First-principles data

r²SCAN+rVV10 predicts that La3SbS2 (Immm, no. 71) has an interband imaginary permittivity ε″ at 3 eV of 5.9 and an interband imaginary permittivity ε″ at 5 eV of 5.6.
r2SCAN predicts that Ru2ZrIn (Fm-3m, no. 225) has a real permittivity ε′ at 633 nm of 5.7 and an imaginary part of the relative permittivity at 633 nm of 27.
r²SCAN+SOC predicts that SrCa2Ti2O7 (P42/mnm) has a VB spin splitting of 0.00 meV, a k-linear spin-splitting coefficient of the valence band of 0.00 eV Å, a CB spin splitting of 0.00 meV and a spin-splitting parameter α of the conduction band of 0.00 eV Å.
r2SCAN predicts that Li2SrAg2Sb2 (R-3m) has an absorption cross section per unit volume of a small sphere in water from 400 to 700 nm of 11 μm²/μm³ and an absorption cross section per unit volume of a small sphere in water from 700 to 1350 nm of 0.85 μm²/μm³.
r2SCAN gives Sc4Pt2Ag (R-3m, no. 166) a Fermi-level DOS including spin-orbit effects of 0.71 per eV per atom.
r²SCAN+U gives CaMg6VO8 (P4/mmm, no. 123) an elastic tensor component C11 of 308 GPa, an elastic tensor component C12 of 78.6 GPa, an elastic tensor component C13 of 83.9 GPa, an elastic tensor component C33 of 317 GPa, an elastic tensor component C44 of 121 GPa and an elastic tensor component C66 of 124 GPa.
r2SCAN predicts that ZnCrO4 (zinc chromate) (C2/m, no. 12) has a shortest Cr–O bond length of 1.61 Å and a shortest Zn–O bond length of 2.00 Å.
r²SCAN+U+rVV10 gives KCdCrCl6 (P-31c) a number of 3p electrons per chlorine atom in filled states of 5.6 and a centroid of the occupied Cl 3p PDOS (E_VBM = 0) of -1.53 eV.
HSE06 gives Ga5P3Te3 (Pmm2) a theoretical smallest direct gap of 0.50 eV, a theoretical band gap with SOC of 0.32 eV and a theoretical lowest direct bandgap including spin-orbit interaction of 0.50 eV.
r²SCAN+rVV10 predicts that LaTeBr (Pnma, no. 62) has a hole mass parallel to the c-axis of 0.36 m₀, a b-axis hole effective mass of 1.0 m₀ and an a-axis hole effective mass of 1.9 m₀.
HSE06 gives HgScPuO6 (P-31c, no. 163) a theoretical band gap of 2.43 eV.
r²SCAN+rVV10 gives Tl2HfI4Br2 (C2/m, no. 12) a density-of-states mass of conduction electrons of 1.6 m₀, an effective conduction band density of states (300 K) of 5e+19 per cm³, a CB1–CB2 separation of 0.28 eV, an effective mass of a hole (m*h) of 0.98 m₀, a density of states effective mass of holes of 2.0 m₀ and a 300 K effective density of valence-band states NV of 7e+19 per cm³.